{"formula": "Si(001)-2×1 with all other surface sites capped by H", "case": "band of the scissor of SiH2 bonded to two Si (one mode per cell) at the reacting site before the step Cl* + H* → HCl(g) (with both atoms from the first of two neighbouring top atoms that aren't dimerised (SiH-Cl and SiH-H); each site atom also has an outer H), A_cell = 2.4 nm²", "xc": "PBEsol", "harmonic normal-mode frequency [cm⁻¹]": 849}
{"formula": "quartz (SiO2)", "sg": "#154", "case": "H interstitial defect neighboring a Mg atom occupying a Si lattice site, charge -1, C1 symmetry, local vibrational mode: the 3rd highest of 3, mostly of atoms other than the defect's H, in a phonon gap", "xc": "HSE06 at r2SCAN's lattice", "remark": "its lab check passed, but had no case like this", "vibrational wavenumber in the harmonic approximation using a cell with 72 sites and a single k point [cm⁻¹]": 923}
{"formula": "β-Si3N4(0001) functionalized with NH2 at 6.0/nm² and NH at 6.0/nm²", "case": "band of the N-H stretch of weakly hydrogen-bonded NH bonded to two Si (one mode per cell) at the reacting site before the step N-MoF5* + N2H4 → N-MoF4(NHNH2)* + HF (earlier: MoF6 binds at N-H and loses F as HF; one surface proton had also moved), A_cell = 1.5 nm²", "xc": "rev-vdW-DF2", "remark": "such values missed their lab check in r2SCAN+rVV10", "harmonic normal-mode frequency [cm⁻¹]": 3223}
{"formula": "hydroxyl-covered (0001) face of alpha-Al2O3 with 15.3 bridged OH groups/nm²", "case": "band of the rock of SiH2 bonded to Cl and O (mixed with the twist of SiH2 bonded to Cl and O; one mode per cell) at the reacting site after the step O-H* + SiH2Cl2 → O-SiH2Cl* + HCl, A_cell = 1.4 nm²", "xc": "rev-vdW-DF2", "remark": "such values missed their lab check in r2SCAN+rVV10; the product may have lower forms", "harmonic normal-mode frequency [cm⁻¹]": 651}
{"formula": "4H-SiC", "case": "F interstitial defect neighboring a B atom occupying a Si lattice site, 4H polytype, charge 0, Cs symmetry, local vibrational mode: the 4th highest of 4, in a phonon gap", "xc": "r2SCAN", "remark": "its lab check passed, but had no case like this; the structure may be metastable in r2SCAN", "mode frequency (harmonic) [cm⁻¹]": 702, "harmonic vibrational frequency with the defect's ¹¹B replaced by ¹⁰B [cm⁻¹]": 710}
{"formula": "diamond-cubic Ge", "sg": "Fd-3m", "case": "N on Ge's site next to Si on Ge's site, at the measured lattice, charge 0, Cs symmetry, local vibrational mode: the 2nd highest of 5", "xc": "HSE06", "vibrational wavenumber in the harmonic approximation using a cell with 64 sites and a single k point [cm⁻¹]": 496}
{"formula": "monoclinic HfO2", "sg": "P21/c", "case": "Sn on Hf's site next to interstitial N, charge -1, at a 3-fold site of O, C1 symmetry, local vibrational mode: the only one, mainly a stretch of O-N", "xc": "r2SCAN", "remark": "its lab check passed, but had no case like this", "mode frequency (harmonic) [cm⁻¹]": 971, "ν̃_harm (¹⁴N → ¹⁵N at the defect's N) [cm⁻¹]": 954, "harmonic frequency ω with an O atom 1.45 Å away from the defect's N labeled as ¹⁸O instead of ¹⁶O [cm⁻¹]": 949}
{"formula": "sinoite (Si2N2O)", "case": "H interstitial defect neighboring a vacant N site, charge -2, C1 symmetry, local vibrational mode: the only one, mainly a stretch of Si-H", "xc": "HSE06 at r2SCAN's lattice", "mode frequency (harmonic) [cm⁻¹]": 1790}
{"formula": "zinc-blende SiGe", "sg": "F-43m", "case": "interstitial F next to interstitial O, an ordered alloy, charge -1, Cs symmetry, local vibrational mode: the highest of 7 found about its light atoms, mainly a stretch of Si-O", "xc": "HSE06 at r2SCAN's lattice", "remark": "the defect has a further local mode, which wasn't calculated", "vibrational wavenumber in the harmonic approximation using a cell with 64 sites and a single k point [cm⁻¹]": 956}